First-principles data

When RbCuC2 [#131] is calculated with GGA-PBEsol, the enthalpy of formation is 0.4 eV/atom.
We ran GGA-PBEsol on Sc2ZnS [#63] and found that its enthalpy of formation is -1.2 eV/atom.
We ran RPA@r2SCAN on Nb2B3 [Cmcm] (remark: doubtful: it includes the strain energy of another functional's geometry) and found that its enthalpy of formation is -0.8 eV/atom.
When ZrNi2Si2 [#139] is calculated with RPA@r2SCAN, the enthalpy of formation is -0.7 eV/atom.